Computed values

- C15 ZrZn2: DFT (LDA) density of states at the Fermi level 1.589 states/eV per atom
- L12 MnNi3 (space group Pm-3m, cubic), (111) in-plane biaxial strain of -0.5%: DFT-PBEsol density of states at the Fermi level 1.095 states/eV per atom, mean Fermi velocity 2.284 10⁵ m/s, spin polarisation near the Fermi level 5.50 %, largest spin moment on one atom 3.040 μB, energy relative to the unstrained cell 0.859 meV/atom, mean in-plane stress, positive in tension -2.337 GPa; vs lab value: unstrained MnNi3 (Pm-3m): ordered moment = 3.18 μB (powder, for Mn, ordered, W = 0.905, neutron diffraction)
- CoB (cobalt monoboride) (space group Cmcm, orthorhombic): DFT (r2SCAN) density of states at the Fermi level 0.312 states/eV per atom, mean Fermi velocity 3.362 10⁵ m/s
- HfTi2NiSi4 (space group Pm, monoclinic), at 5 gigapascals: DFT-PBEsol density of states at the Fermi level 0.591 states/eV per atom
- Mg6LaCu (space group Amm2, orthorhombic), at 1.5 gigapascals: DFT (r2SCAN) density of states at the Fermi level 0.338 states/eV per atom
- ordered Sr0.5Ca0.5NbO3 (space group P4/mmm, tetragonal): DFT (LDA) density of states at the Fermi level 0.258 states/eV per atom
- orthorhombic nickel monosilicide (space group Pnma, orthorhombic): DFT-PBEsol density of states at the Fermi level 0.234 states/eV per atom
- TiNbGe2 (space group Amm2, orthorhombic), under biaxial strain of +1.5% in the (100) plane, other dimensions fixed: DFT (LDA) density of states at the Fermi level 0.531 states/eV per atom, mean Fermi velocity 4.981 10⁵ m/s